Computed values

Formula, Space group, Method, Result
Rh12La4B3As, #229, r²SCAN, interband part of Im ε(ω) at a photon energy of 3 eV 17; interband part of Im ε(ω) at a photon energy of 5 eV 13
In3Au8La3, #71, r²SCAN, interband part of Im ε(ω) at a photon energy of 3 eV 10; interband part of Im ε(ω) at a photon energy of 5 eV 6.1
SnAu6Pd, #187, r²SCAN, interband part of Im ε(ω) at a photon energy of 0.5 eV 61; interband part of Im ε(ω) at a photon energy of 0.75 eV 73; interband part of Im ε(ω) at a photon energy of 1 eV 55; interband part of Im ε(ω) at a photon energy of 1.25 eV 40; interband part of Im ε(ω) at a photon energy of 1.5 eV 28; interband part of Im ε(ω) at a photon energy of 2 eV 18
BaPt3In4, P4/mmm, r²SCAN, interband part of Im ε(ω) at a photon energy of 0.5 eV 73; interband part of Im ε(ω) at a photon energy of 0.75 eV 54; interband part of Im ε(ω) at a photon energy of 1 eV 33; interband part of Im ε(ω) at a photon energy of 1.25 eV 23; interband part of Im ε(ω) at a photon energy of 1.5 eV 14; interband part of Im ε(ω) at a photon energy of 2 eV 9.6
PtBa2Sb2, #12, r²SCAN+rVV10, interband part of Im ε(ω) at a photon energy of 3 eV 7.2; interband part of Im ε(ω) at a photon energy of 5 eV 6.8
AgPdBaGe2, #119, r²SCAN, interband part of Im ε(ω) at a photon energy of 0.5 eV 33; interband part of Im ε(ω) at a photon energy of 0.75 eV 21; interband part of Im ε(ω) at a photon energy of 1 eV 13; interband part of Im ε(ω) at a photon energy of 1.25 eV 12; interband part of Im ε(ω) at a photon energy of 1.5 eV 13; interband part of Im ε(ω) at a photon energy of 2 eV 10
RhCu2Sn4, R-3m, r²SCAN, interband part of Im ε(ω) at a photon energy of 3 eV 14; interband part of Im ε(ω) at a photon energy of 5 eV 7.1
Ga2InSr2, #12, r²SCAN, interband part of Im ε(ω) at a photon energy of 3 eV 13; interband part of Im ε(ω) at a photon energy of 5 eV 4.3
ZnPd5, #155, r²SCAN, interband part of Im ε(ω) at a photon energy of 0.5 eV 88; interband part of Im ε(ω) at a photon energy of 0.75 eV 52; interband part of Im ε(ω) at a photon energy of 1 eV 36; interband part of Im ε(ω) at a photon energy of 1.25 eV 31; interband part of Im ε(ω) at a photon energy of 1.5 eV 27; interband part of Im ε(ω) at a photon energy of 2 eV 20
InPt2LaSi, #129, r²SCAN, interband part of Im ε(ω) at a photon energy of 0.5 eV 80; interband part of Im ε(ω) at a photon energy of 0.75 eV 43; interband part of Im ε(ω) at a photon energy of 1 eV 22; interband part of Im ε(ω) at a photon energy of 1.25 eV 13; interband part of Im ε(ω) at a photon energy of 1.5 eV 11; interband part of Im ε(ω) at a photon energy of 2 eV 13
Al9Ni3Er, #155, r²SCAN, interband part of Im ε(ω) at a photon energy of 3 eV 25; interband part of Im ε(ω) at a photon energy of 5 eV 8.4
Nb4GeC2As, #187, r²SCAN, interband part of Im ε(ω) at a photon energy of 0.5 eV 43; interband part of Im ε(ω) at a photon energy of 0.75 eV 29; interband part of Im ε(ω) at a photon energy of 1 eV 37; interband part of Im ε(ω) at a photon energy of 1.25 eV 36; interband part of Im ε(ω) at a photon energy of 1.5 eV 32; interband part of Im ε(ω) at a photon energy of 2 eV 18
Au12Ba, #139, r²SCAN, interband part of Im ε(ω) at a photon energy of 0.5 eV 93; interband part of Im ε(ω) at a photon energy of 0.75 eV 57; interband part of Im ε(ω) at a photon energy of 1 eV 41; interband part of Im ε(ω) at a photon energy of 1.25 eV 32; interband part of Im ε(ω) at a photon energy of 1.5 eV 20; interband part of Im ε(ω) at a photon energy of 2 eV 11
Zn2La3Si4, #12, r²SCAN, interband part of Im ε(ω) at a photon energy of 3 eV 13; interband part of Im ε(ω) at a photon energy of 5 eV 8.1
RhMg2Sr, #63, r²SCAN, interband part of Im ε(ω) at a photon energy of 3 eV 7.2; interband part of Im ε(ω) at a photon energy of 5 eV 2.9
SnZr5Sb2, #140, r²SCAN, interband part of Im ε(ω) at a photon energy of 3 eV 12; interband part of Im ε(ω) at a photon energy of 5 eV 10
Mo2W2V, #12, r²SCAN, interband part of Im ε(ω) at a photon energy of 3 eV 22; interband part of Im ε(ω) at a photon energy of 5 eV 21
In2NiY, #63, r²SCAN, interband part of Im ε(ω) at a photon energy of 3 eV 15; interband part of Im ε(ω) at a photon energy of 5 eV 8.3
Mo14TiZr, #65, r²SCAN, interband part of Im ε(ω) at a photon energy of 0.5 eV 69; interband part of Im ε(ω) at a photon energy of 0.75 eV 43; interband part of Im ε(ω) at a photon energy of 1 eV 42; interband part of Im ε(ω) at a photon energy of 1.25 eV 40; interband part of Im ε(ω) at a photon energy of 1.5 eV 34; interband part of Im ε(ω) at a photon energy of 2 eV 30
AlGaTi, #141, r²SCAN, interband part of Im ε(ω) at a photon energy of 3 eV 15; interband part of Im ε(ω) at a photon energy of 5 eV 17
Al2Cr, #63, r²SCAN, interband part of Im ε(ω) at a photon energy of 3 eV 15; interband part of Im ε(ω) at a photon energy of 5 eV 16
Sn6As2TeS3, #12, r²SCAN+rVV10, interband part of Im ε(ω) at a photon energy of 0.5 eV 31; interband part of Im ε(ω) at a photon energy of 0.75 eV 25; interband part of Im ε(ω) at a photon energy of 1 eV 19; interband part of Im ε(ω) at a photon energy of 1.25 eV 22; interband part of Im ε(ω) at a photon energy of 1.5 eV 28; interband part of Im ε(ω) at a photon energy of 2 eV 30
In6Ni6Sr, #71, r²SCAN, interband part of Im ε(ω) at a photon energy of 3 eV 13; interband part of Im ε(ω) at a photon energy of 5 eV 7.9
Zn3Ag2La3, #63, r²SCAN, interband part of Im ε(ω) at a photon energy of 3 eV 6.8; interband part of Im ε(ω) at a photon energy of 5 eV 5.0
In2Ag4Ca, #166, r²SCAN, interband part of Im ε(ω) at a photon energy of 0.5 eV 93; interband part of Im ε(ω) at a photon energy of 0.75 eV 61; interband part of Im ε(ω) at a photon energy of 1 eV 45; interband part of Im ε(ω) at a photon energy of 1.25 eV 26; interband part of Im ε(ω) at a photon energy of 1.5 eV 18; interband part of Im ε(ω) at a photon energy of 2 eV 8.1
HfTa3Cr8, P3m1, r²SCAN, interband part of Im ε(ω) at a photon energy of 0.5 eV 55; interband part of Im ε(ω) at a photon energy of 0.75 eV 57; interband part of Im ε(ω) at a photon energy of 1 eV 41; interband part of Im ε(ω) at a photon energy of 1.25 eV 34; interband part of Im ε(ω) at a photon energy of 1.5 eV 37; interband part of Im ε(ω) at a photon energy of 2 eV 38
Zr3HfGe2, #42, r²SCAN, interband part of Im ε(ω) at a photon energy of 3 eV 16; interband part of Im ε(ω) at a photon energy of 5 eV 10
Sb3O7, #74, r²SCAN, interband part of Im ε(ω) at a photon energy of 0.5 eV 0.99; interband part of Im ε(ω) at a photon energy of 0.75 eV 0.23; interband part of Im ε(ω) at a photon energy of 1 eV 0.10; interband part of Im ε(ω) at a photon energy of 1.25 eV 0.07; interband part of Im ε(ω) at a photon energy of 1.5 eV 0.05; interband part of Im ε(ω) at a photon energy of 2 eV 0.10
AlRu2Si, #123, r²SCAN, interband part of Im ε(ω) at a photon energy of 0.5 eV 13; interband part of Im ε(ω) at a photon energy of 0.75 eV 3.9; interband part of Im ε(ω) at a photon energy of 1 eV 2.1; interband part of Im ε(ω) at a photon energy of 1.25 eV 1.5; interband part of Im ε(ω) at a photon energy of 1.5 eV 1.3; interband part of Im ε(ω) at a photon energy of 2 eV 4.0
RhBaGe, #129, r²SCAN+rVV10, interband part of Im ε(ω) at a photon energy of 3 eV 12; interband part of Im ε(ω) at a photon energy of 5 eV 4.2
AlGaSc, #194, r²SCAN, interband part of Im ε(ω) at a photon energy of 3 eV 19; interband part of Im ε(ω) at a photon energy of 5 eV 9.7
Ir2EuSi2, #139, r²SCAN, interband part of Im ε(ω) at a photon energy of 0.5 eV 54; interband part of Im ε(ω) at a photon energy of 0.75 eV 43; interband part of Im ε(ω) at a photon energy of 1 eV 23; interband part of Im ε(ω) at a photon energy of 1.25 eV 21; interband part of Im ε(ω) at a photon energy of 1.5 eV 19; interband part of Im ε(ω) at a photon energy of 2 eV 14